Computed values

At the r²SCAN+rVV10//rev-vdW-DF2 level, the reaction Rh(C2H4)2(Cp)* + H* → Rh(C2H4)2* + CpH* on Rh(111) precovered with 5.1 H per nm² (1.57 nm² cell) (remark: the same calculation in rev-vdW-DF2 missed its lab check on clean surfaces' barriers; the barrier may be too low, as DFT didn't follow the whole path; DFT didn't follow the whole path; the slab's lower magnetic state isn't used) shows an activation energy E_a (reference: reactants adsorbed separately) of 1.16 eV. According to DFT (r2SCAN), the point defect Zn_Ga in corundum-type gallium sesquioxide (charge -1) has a Zn-O bond length (3 nearest O atoms) of 1.98 Å, a spring constant along the Zn–O axis for each of the 3 nearest O atoms of 5.7 eV/Å², a Zn–O distance (4th to 6th nearest O atoms) of 2.23 Å and a Zn–O stretching force constant for the 4th to 6th nearest O atoms of 0.5 eV/Å². At the DD-r²SCAN level, the (C_Ge–V_Ge) defect complex in germanium (net spin 1 μB at charge -1 and 2 μB at charge -2) (remark: the spin is unsure; depends on the cell's size; such values missed their lab check) shows a luminescence band width at 0 K for capture of an electron by the defect with charge -1 of 0.06 eV and an emission linewidth at 0 K for hole capture by the -2 charge state of 0.04 eV. According to hybrid DFT (HSE06), an O vacancy near the interface of monoclinic HfO2(001) on amorphous SiO2 (3.4 Å into the amorphous SiO2 from interface 1, at a site bonded to 2 Si) (remark: one site in one model) has a total spin magnetic moment (q = +2) of 0.00 μ_B and a minimum Si–Si distance across the vacancy (q = +2) of 5.83 Å. According to DFT (r2SCAN), the point defect Zn_La in hexagonal lanthanum sesquioxide (P-3m1) (net spin 1 μB at charge 0 and 0 μB at charge -1) (remark: the same atoms are lower as another defect; such values missed their lab check) has a 1D effective phonon energy ħΩ, charge 0, 0/-1 CCD of 15 meV, a Franck–Condon relaxation energy in charge state -1 after a vertical transition from charge state 0 of 0.79 eV, a Huang–Rhys factor S for relaxation in charge state -1 from the geometry of charge state 0 of 26, a 1D effective phonon energy ħΩ, charge -1, 0/-1 CCD of 23 meV and a luminescence band width at 0 K for capture of an electron by the defect with charge 0 of 0.45 eV. According to hybrid DFT (HSE06), the point defect Ni_Si in elemental silicon (charge +1, spin 1/2, about C3v symmetry, nucleus: Si with 1 Ni at 2.29 Å and 3 Si at 2.35 to 2.39 Å, 2.29 Å from the atom with the most spin, mean of 3 alike) (remark: sensitive to the k-mesh; rough, as it's sensitive to the k-mesh; the isotropic part lacks core polarization) has a ²⁹Si a_iso of -8.47 MHz and a ²⁹Si dipolar hyperfine coupling T (A∥ = a_iso + 2T) of -3.06 MHz. According to DD-PBE0 on r²SCAN geometries, an extra Li atom in amorphous MgAl2O4 (Fermi level at mid-gap) (remark: not checked against measurements; a learned potential made the glass) has an equilibrium charge state of 1 e. According to r²SCAN+rVV10, the reaction NH2* + H* → NH3(g) (recombinative desorption) at two neighbouring top atoms (Ga-NH2 and Ga-H) on otherwise H-terminated GaN(0001) with one In atom substituted at the nearest equivalent top-layer site not bonded to the reaction site (H on three top atoms in four, 1.05 nm² cell) has a Bader charge of reacting H (TS) of 0.12 e and a Bader charge of reacting N (TS) of -1.21 e. At the hybrid DFT (HSE06) level, substitutional Cr on the W site in freestanding 2H-WSe2 monolayer shows a most stable charge state for E_F at midgap of 0.00 e, a most positive thermodynamically stable charge of 0.00 e and a stable charge state, min. of -1 e. At the DFT (r2SCAN) level, a Ga atom (bonded to 5 O; 2.57 Å from the defect) at interstitial H (charge +1; as a hydroxyl; nearest metals In at 2.4 Å, Ga at 2.6 Å, In at 2.7 Å, In at 2.9 Å and Ga at 3.2 Å) in amorphous In-Ga-O with In:Ga = 3:1 (remark: such values missed their lab check; a learned potential made the glass) shows a nuclear quadrupole coupling constant C_Q of ⁷¹Ga of -16.6 MHz and a quadrupole asymmetry parameter η of 0.26. According to transition-state theory on HSE06-D3(BJ)//r²SCAN+rVV10, the reaction C2H5* → C2H4 + H* at a full inhibitor layer of iodoethane (bound by EtI → C2H5* + I*; 1.7 per nm²) on amorphous HfO2 with 6.7 OH per nm² (1.19 nm² cell) (remark: r2SCAN+rVV10 missed its lab check on layers' densities and losses; one patch of a glass that a learned potential made) has a log10 of the net turnover frequency in s⁻¹ at 150 °C, neglecting competing reactions of -12.4, a log10 of the net turnover frequency in s⁻¹ at 250 °C, neglecting competing reactions of -7.6, a log10 of the net turnover frequency in s⁻¹ at 350 °C, neglecting competing reactions of -4.2 and a log10 of the net turnover frequency in s⁻¹ at 450 °C, neglecting competing reactions of -1.8. According to r²SCAN+rVV10, the reaction OH* → O* + H* (ligand's decomposition on a metal; following H2O → OH* + H) on Mo(110) clean surface (1.12 nm² cell) has a zero-point energy difference between transition state and initial state of -0.18 eV and a ZPE correction to the reaction energy of -0.11 eV.